clean TiN(100), reaction MoO2(acac)2 → C10H13MoO6* + H* (by C-H scission, on the surface's metal atoms; MoO2(acac)2 = bis(acetylacetonato)dioxomolybdenum) at a full inhibitor layer of aniline (bound by aniline → C6H6N* + ½ H2; 4.5 per nm²), less one molecule per cell,, surface cell area 1.78 nm² by optB88-vdW//r2SCAN+rVV10 (remark: not checked against measurements; from a constrained structure, not a true saddle; its electronic state is in doubt; other bonds change too) => activation energy from the adsorbed state 1.12 eV
a-HfO2 (6.7 OH/nm²), HfCl4 adsorbed on a full inhibitor layer of imidazole (bound by imidazole + OH* → C3H3N2* + H2O; 3.3 per nm²), surface cell area 1.19 nm² by rev-vdW-DF2//r2SCAN+rVV10 (remark: not checked against measurements; one patch of a glass that a learned potential made) => adsorption energy for molecular (undissociated) adsorption, negative if favorable -1.91 eV
bare W(110) surface, tricarbonyl(trimethylenemethane)ruthenium adsorbed on a full inhibitor layer of butanal (bound by butanal → C4H7O* + ½ H2; 4.0 per nm²), less one molecule per cell,, 1.48 nm² surface unit cell, gas-phase pressure of 10 Pa by transition-state theory on r2SCAN+rVV10 (remark: not checked against measurements; it binds more strongly between the inhibitors; with estimated vibrations) => log₁₀ of the equilibrium fractional surface coverage of the undissociated molecule at 250 °C, reactions excluded -5.2
bare Cu(111) surface, reaction Ru(chd)(CO)3 → Ru(CO)3* + chd* (Ru(chd)(CO)3 = tricarbonyl(1,3-cyclohexadiene)ruthenium) at a full inhibitor layer of acetylacetone (enol) (bound by Hacac → C5H7O2* + ½ H2; 2.7 per nm²), less one molecule per cell,, surface cell area 1.48 nm² by rev-vdW-DF2//r2SCAN+rVV10 (remark: not checked against measurements; the inhibitors move aside, over an unknown barrier) => ΔE_rxn (separated reactants → adsorbed products) -0.60 eV
SiO2(101) (α-cristobalite, NH2 coverage 4.9 nm⁻²), reaction N-H* + Ru(tmm)(CO)3 → N-Ru(CO)3(tmm·H)* (Ru(tmm)(CO)3 = tricarbonyl(trimethylenemethane)ruthenium), 1.63 nm² surface unit cell, gas-phase pressure of 10 Pa by transition-state theory on ωB97M-V//r2SCAN+rVV10 (remark: r2SCAN+rVV10 missed its lab check on sticking probabilities; a lower path may exist; the product can fall back, so it assumes a further step that takes 1 s; the slab has a lower form; the surface is metastable, as it has a lower form; with estimated vibrations) => log10(r_net / s⁻¹) per site at 150 °C, competing reactions neglected -10.4, log10(r_net / s⁻¹) per site at 250 °C, competing reactions neglected -10.9, log10(r_net / s⁻¹) per site at 350 °C, competing reactions neglected -11.3, log10(r_net / s⁻¹) per site at 450 °C, competing reactions neglected -11.6
a-Al2O3 (7.2 OH/nm²), reaction O-H* + MoCl5 → O-MoCl4* + HCl at a full inhibitor layer of benzoic acid (bound by PhCOOH + OH* → C7H5O2* + H2O; 4.5 per nm²), less one molecule per cell,, surface cell area 1.11 nm² by r2SCAN+rVV10 (remark: not checked against measurements; one patch of a glass that a learned potential made; other bonds change too; the slab has a lower form) => ΔE_rxn (separated reactants → adsorbed products) -1.04 eV, reaction energy from the separated reactants to the separated products -0.94 eV
bare Ru(0001) surface, reaction RuO4 → RuO3* + O* at a full inhibitor layer of acetic acid (bound by AcOH → C2H3O2* + ½ H2; 7.6 per nm²), surface cell area 1.57 nm² by rev-vdW-DF2//r2SCAN+rVV10 (remark: not checked against measurements; from a constrained structure, not a true saddle; the inhibitors move aside, over an unknown barrier; the top may be a constrained point on the way into the layer) => apparent activation energy relative to the separated reactants 0.34 eV, change in transition-state energy due to the inhibitor (inhibited − uninhibited, most favorable site on each) 4.88 eV